crystal  case  theory  remark  σ$_p$ (direct multiphonon, 300 K, q = -1) [cm²]
baddeleyite-type hafnium dioxide  N on the O site, 4-fold Hf-coordinated O site, mean distance 2.20 Å, total magnetic moment 1 μB for q = 0 and 0 μB for q = -1, metastable configuration for q = 0  HISS + one-dimensional multiphonon theory with HSE06 coupling  one charge is never the lowest (negative U); the host also self-traps holes; other routes probably dominate; depends on where the coupling is taken; such values missed their lab check badly, and real capture can be far faster  7.4e-17